Computed values

scheelite-type PbWO4 (I41/a), face: (0 0 1) | DFT-r2SCAN | share of the equilibrium shape on {001}: 15 %
ZnMgTe2 (#115), face: (0 0 1) | DFT-r2SCAN | share of the equilibrium shape on {001}: 5 %
CdZnSn2As4 (I-4) | r2SCAN+rVV10 | share of the equilibrium shape on {001}: 1.9 %
BeAg2SiSe4 (#82) | r2SCAN+rVV10 | share of the equilibrium shape on {001}: 1.3 %
CuTi2 (#139) | r2SCAN+rVV10 | share of the equilibrium shape on {001}: 11 %
BiGa2As (#122) | r2SCAN+rVV10 | share of the equilibrium shape on {001}: 0.3 %
Sc5Se4S (#87) | r2SCAN+rVV10 | share of the equilibrium shape on {001}: 34 %
Sn2InTe3 (#164), face: (0 0 1) | DFT-r2SCAN | share of the equilibrium shape on {001}: 0.0 %
PbS2 (#140) | r2SCAN+rVV10 | share of the equilibrium shape on {001}: 1.5 %
Sn2CdBeAs4 (#121) | r2SCAN+rVV10 | share of the equilibrium shape on {001}: 4.8 %
GaZn3Y (#107) | r2SCAN+rVV10 | share of the equilibrium shape on {001}: 2.7 %
Sc2NpO6 (P42/mnm) | DFT-r2SCAN | share of the equilibrium shape on {001}: 1.3 %
Ce3Cr2N6 (I4/mmm) | DFT-r2SCAN | share of the equilibrium shape on {001}: 9.3 %
Ga2La4O (#139) | r2SCAN+rVV10 | share of the equilibrium shape on {001}: 16.5 %
chalcopyrite SnMgSb2 | r2SCAN+rVV10 | share of the equilibrium shape on {001}: 0.0 %
Cd4Te3S (#115) | r2SCAN+rVV10 | share of the equilibrium shape on {001}: 2.3 %
Al2SbAs (#115) | r2SCAN+rVV10 | share of the equilibrium shape on {001}: 0.0 %
Nb2CH2 (#164), face: (0 0 1) | DFT-PBEsol | share of the equilibrium shape on {001}: 31.3 %
Au2SrS2 (#141) | DFT-r2SCAN (remark: with most of the surface rearranged) | share of the equilibrium shape on {001}: 0.6 %
Zn5V4 (#139) | DFT-r2SCAN | share of the equilibrium shape on {001}: 12 %
AuLi8 (#139) | DFT-r2SCAN | share of the equilibrium shape on {001}: 3.4 %
Zn2SeS (#115) | r2SCAN+rVV10 | share of the equilibrium shape on {001}: 0.2 %
BiAu2Er5 (#140) | r2SCAN+rVV10 | share of the equilibrium shape on {001}: 15.8 %
Nb5Ni4P4 (I4/m) | DFT-r2SCAN | share of the equilibrium shape on {001}: 2.6 %